First-principles data

We ran r²SCAN+U on manganese(III) fluoride (P321, #150) and found that its average partial charge on manganese by Bader partitioning is 2.08 e and its average partial charge on fluorine by Bader partitioning is -0.69 e.